{"compound": "ThNI", "system": "bromine substituting for iodine (Br(I)) in a sheet, dopant: Br, 25%", "method": "TASK", "E_vac − E_CBM [eV]": 2.43}
{"compound": "Hf2Ni2Zn3", "space_group": "C2/m", "method": "PET-OMat-S (machine-learned potential)", "B_0 [GPa]": 122}
{"compound": "Co2AgAl3(110) slab", "space_group": "P4/mmm", "system": "slab thickness = 6.0 Å", "method": "SevenNet-l3i5 (machine-learned potential)", "surface energy per unit area [J/m^2]": 1.36}
{"compound": "Ru4NiSi5(100) slab", "space_group": "C2/m", "system": "slab thickness = 5.9 Å", "method": "r2SCAN", "N(E) within ~0.2 eV of E_F [states/eV per atom]": 0.618}
{"compound": "NbWOs6", "space_group": "P-3m1", "method": "SG4", "N(E) within ~0.4 eV of E_F [states/eV per atom]": 0.898}
{"compound": "HfNbCN(11-20) slab", "space_group": "P3m1", "system": "slab thickness = 7.8 Å", "method": "HSE06", "remark": "doubtful: it includes the strain energy of another functional's geometry", "surface energy per unit area [J/m^2]": 3.12}
{"compound": "Mn2FeCo", "space_group": "I-4m2", "method": "PBEsol", "remark": "doubtful", "C12 [GPa]": 183.6, "C13 [GPa]": 142.4, "C33 [GPa]": 326.9, "C44 [GPa]": 205.1, "maximum spin magnetic moment on a single atom [μ_B]": 1.736, "Hill-averaged Poisson ratio": 0.211}
{"compound": "Zr2AuAg(110) slab", "space_group": "P4/mmm", "system": "slab thickness = 4.3 Å", "method": "r2SCAN", "surface energy per unit area [J/m^2]": 1.48}
{"compound": "ordered Mg0.125Cd0.25Zn0.625O", "space_group": "Pm", "method": "SevenNet-l3i5 (machine-learned potential)", "polycrystalline transverse sound velocity [km/s]": 2.426, "θ_D from the mean sound velocity [K]": 342.9}
{"compound": "Ba2SrIn", "space_group": "P4/mmm", "system": "Sn substituting for In, 25% Sn", "method": "PBEsol", "N(E) within ~0.4 eV of E_F [states/eV per atom]": 1.136}
{"compound": "Na3GaF6", "space_group": "R-3", "system": "germanium substituting for gallium (Ge(Ga)), 1 of 4 replaced", "method": "PBEsol", "net μ_spin per cell [μ_B]": 1, "maximum spin magnetic moment on a single atom [μ_B]": 0.275}
{"compound": "Cs2MoOF5(100) slab", "space_group": "I4mm", "system": "slab thickness = 12.9 Å", "method": "HSE06", "E_vac − E_CBM [eV]": 2.73}
{"compound": "Ti2Ni", "space_group": "I4/mcm", "method": "r2SCAN+rVV10", "N(E) within ~0.4 eV of E_F [states/eV per atom]": 1.397}
{"compound": "Mg3La4Ge(110) slab", "space_group": "P4/mmm", "system": "slab thickness = 13.9 Å", "method": "PBEsol", "electron work function [eV]": 3.34}
{"compound": "CaLa2Pd(001) slab", "space_group": "Pnma", "system": "slab thickness = 9.6 Å", "method": "r2SCAN", "N(E) within ~0.2 eV of E_F [states/eV per atom]": 1.274}
{"compound": "CaO", "system": "tellurium substituting for calcium (Te(Ca)), 1 of 16 replaced", "method": "PBEsol", "remark": "doubtful: the run may have ended in a false, metastable or unconverged electronic or spin state", "theoretical largest gap near E_F [eV]": 1.494, "theoretical HOMO-LUMO gap [eV]": 0.251, "observed": "undoped CaO (rocksalt, Fm-3m): band gap = 6.9 eV"}
{"compound": "PtAl8", "space_group": "I4/mmm", "system": "iridium substituting for platinum (Ir(Pt)), 1 of 8 replaced", "method": "PBEsol", "N(E) within ~0.4 eV of E_F [states/eV per atom]": 0.399}
{"compound": "Fr2NbBr6", "space_group": "Fm-3m", "method": "PBEsol", "Hill-averaged Poisson ratio": 0.276, "v_L (polycrystal) [km/s]": 1.886, "polycrystalline transverse sound velocity [km/s]": 1.050, "θ_D from the mean sound velocity [K]": 106.8}
{"compound": "Ti2AlO5", "space_group": "Cmcm", "system": "(001) surface, 4.8 Å film", "method": "r2SCAN", "electron work function [eV]": 3.38}
{"compound": "AgZn2AlSe4", "space_group": "I-42m", "system": "(100) surface, 14.4 Å film", "method": "r2SCAN", "IP [eV]": 6.00}
{"compound": "BaCuCrS3", "space_group": "P21/m", "method": "r2SCAN", "volume [Å^3/atom]": 20.5}
{"compound": "NiAu2(110) slab", "space_group": "I4/mmm", "system": "slab thickness = 6.0 Å", "method": "EAM (force field)", "surface energy per unit area [J/m^2]": 1.20}
{"compound": "ScZr5N6", "space_group": "C2/m", "system": "oxygen substituting for nitrogen (O(N)) (site 1 of 2), 1 of 18 replaced", "method": "PBEsol", "N(E) within ~0.4 eV of E_F [states/eV per atom]": 0.312}
{"compound": "ferroelectric orthorhombic ZrO2", "system": "silver substituting for zirconium (Ag(Zr)), 1 of 8 replaced", "method": "r2SCAN", "net μ_spin per cell [μ_B]": 1, "maximum spin magnetic moment on a single atom [μ_B]": 0.432}